Simulation summary

| crystal | space group | case | theory | remark | result |
|---|---|---|---|---|---|
| titanium nickel phosphide Ti2NiP | P21/m, monoclinic | - | MACE-MPA-0 (machine-learned potential) | - | lowest optical-branch frequency at the BZ center (negative for an imaginary mode) 110.2 cm-1 |
| intermetallic CaYAu2Ga4 | Amm2, orthorhombic | Zr incorporated on the Ca sublattice, 1 in 4 | PET-OMAD-S (machine-learned potential) | - | substitution energy 0.4 eV |
| CoCu2 | Fm-3m | - | EAM (force field) | without LO-TO splitting | highest-frequency Γ mode without LO–TO splitting 253 cm-1 |
| La2C2N4O | C2/c, monoclinic | P incorporated on the O sublattice, 1 in 6 | r2SCAN | - | total spin moment per cell 1 μB; largest atomic spin magnetic moment 0.530 μB |
| cesium potassium palladium hydride CsKPdH2 | I4mm, tetragonal | (110) face, 12.0 Å film | HSEsol | - | ionisation energy 3.3 eV |
| CaMnIrGe2 | I-4m2 | (100) surface, 6.0 Å film | HSE06 | doubtful: it includes the strain energy of another functional's geometry | γ_surf 1.3 J/m² |
| Sc4C2Bi | R-3m | W substituting for Sc (site 2 of 2), 6.25% W | PBEsol | - | electronic density of states near the Fermi level (within about 0.4 eV) 0.619 states/eV per atom |
| intermetallic Y3IrAu2In3 (10-10) | P-62m, hexagonal | 13.2 Å film | SevenNet-0 (machine-learned potential) | - | γ_surf 0.8 J/m² |
| intermetallic ScZr12Zn3 | P4/mmm, tetragonal | W incorporated on the Zr sublattice (site 3 of 5), 1 in 24 | MACE-MPA-0 (machine-learned potential) | - | substitution energy 0.9 eV |
| intermetallic Ca3Mg2Ga4 | C2/m, monoclinic | neutral H interstitial, 27-atom cell, from the pure elements | HSE06 | doubtful: it includes the strain energy of another functional's geometry | E_form -0.3 eV |
| scandium vanadium indium nitride Sc2VInN | P4/mmm, tetragonal | neutral vacancy on the N sublattice, 30-atom cell | HSE06 | - | electronic density of states near the Fermi level (within about 0.4 eV) 0.332 states/eV per atom; spin polarization P close to the Fermi level 23.04 %; total spin moment per cell 17.49 μB; largest atomic spin magnetic moment 2.169 μB |
| Rh2CoAl3 | P4/mmm | neutral Al vacancy (14-fold site), 24-atom cell | r2SCAN | - | average outward breathing displacement of the defect's nearest neighbours -0.015 angstrom; maximum displacement of a host atom from its unrelaxed position 0.074 angstrom |